* Cu1 S3 Sr1 Y1 (Cmcm): PET-OMat-S (machine-learned potential) bulk modulus 56 GPa
* Cr4 Ga1 Pd1 S8 (F-43m): PBEsol bulk modulus 104 GPa
* Al2 N5 Sc2 Y1 (R3m): HSE06 bulk modulus 220 GPa
* Ag3 Sc2 (I4/mmm): HSE06 bulk modulus 88 GPa